First-principles data

WF6 on the bare (010) surface of orthorhombic NiSi (Pnma, b the shortest lattice parameter) (coverage 0.89 per nm², intact) was studied in r²SCAN+rVV10 (remark: partly dissociated, with a bond stretched by over 18%; the thin slab distorts; the surface is metastable, as it has a lower form; at best metastable, as a reacted form is lower in r2SCAN+rVV10), where its shortest W-Si bond length between adsorbate and surface equals 2.61 Å, its shortest F-Ni bond length between adsorbate and surface equals 2.15 Å, its shortest F-Si bond length between adsorbate and surface equals 1.68 Å and its largest W-F bond length change upon adsorption equals 0.413 Å.